First-principles data

| Compound | Theory | Remark | Singlet–triplet gap (E$_{T}$ − E$_{S}$) [kJ mol⁻¹] |
|---|---|---|---|
| gaseous Ir((CH3)3CNH)Cl2 | PW6B95-D3(BJ)//ωB97X-D3(BJ) | strong spin-orbit coupling is left out | 29.6 |
| gaseous RuO(CH2CHCHCH2)(CO)2 | PW6B95-D3(BJ)//ωB97X-D3(BJ) | - | 18.0 |